First-principles data

Antisite Hf on the Al sublattice (HfAl) in Al3 Hf1 (space group I4/mmm, No. 139) (Al 2b site, D0_22 structure) was studied in PBEsol + dilute-defect thermodynamics (remark: not checked against measurements), where its low-temperature effective formation energy at exact stoichiometry equals 1.08 eV.